{"compound": "ScSiSe3", "space_group": "R-3", "method": "r²SCAN", "remark": "doubtful: it includes the strain energy of another functional's geometry", "ΔHf [eV per atom]": -1.22}
{"compound": "Ni2Pt2TiSi3", "space_group": "P2", "method": "LDA", "remark": "doubtful: it includes the strain energy of another functional's geometry", "ΔHf [eV per atom]": -0.55}
{"compound": "TiPdGe", "space_group": "P-6m2", "method": "GGA-PBEsol", "ΔHf [eV per atom]": -0.71}
{"compound": "Cs2MgCl4", "space_group": "I4/mmm", "method": "MS1", "ΔHf [eV per atom]": -2.10}
{"compound": "AuAg4In", "space_group": "C2/m", "method": "PET-OMat-S (machine-learned potential)", "ΔHf [eV per atom]": -0.08}
{"compound": "Rh3Pt12Cu", "space_group": "P4/mmm", "method": "PET-OMat-S (machine-learned potential)", "ΔHf [eV per atom]": -0.04}
{"compound": "ScFe2CP", "space_group": "Cmcm", "method": "vdW-DF2", "remark": "doubtful: it includes the strain energy of another functional's geometry", "ΔHf [eV per atom]": -0.58}
{"compound": "Ti3Nb13", "space_group": "Amm2", "method": "PET-MAD-S 1.6 (machine-learned potential)", "ΔHf [eV per atom]": 0.01}
{"compound": "IrSi", "space_group": "P21/c", "method": "HSE", "remark": "doubtful: it includes the strain energy of another functional's geometry", "ΔHf [eV per atom]": -0.82, "experiment": "IrSi (Pnma): formation enthalpy -128 kJ/mol (298 K)"}
{"compound": "ordered In0.25Ga0.75Se", "space_group": "Cm", "system": "2D slab, layer number N = 1", "method": "LDA", "remark": "doubtful: it includes the strain energy of another functional's geometry", "ΔHf [eV per atom]": -0.50}
{"compound": "ordered Hf2In0.75Ga0.25C", "space_group": "Imm2", "method": "r²SCAN", "ΔHf [eV per atom]": -0.87}
{"compound": "Ta3Mo", "space_group": "P21/m", "method": "OFR2", "remark": "doubtful: it includes the strain energy of another functional's geometry", "ΔHf [eV per atom]": -0.10}